DFT results

Within DFT-LDA, GaYN2 (P3m1, trigonal) (remark: doubtful) is found to have a harmonic average of the effective mass of holes over crystal directions of 1.704 m_0. As measured, TiO2 (anatase, I41/amd) has a hole mass of 0.8 m_e (298 K). Within DFT-LDA, fluorite titanium(IV) oxide (Fm-3m, cubic) is found to have a harmonic average of the effective mass of holes over crystal directions of 0.576 m_0. Li6S2HCl (C2) was studied in GGA-PBE (remark: doubtful), where its harmonic average of the effective mass of holes over crystal directions equals 1.756 m_0. Cs2ClBr (P4/mmm, tetragonal) ((001) in-plane biaxial strain of +3%, no out-of-plane cell relaxation) was studied in PBEsol+D3(BJ), where its harmonic average of the effective mass of holes over crystal directions equals 0.978 m_0, its E(ε) − E(0) equals 8.241 meV atom⁻¹ and its ⟨σ_∥⟩ (tension positive) equals 1.295 GPa.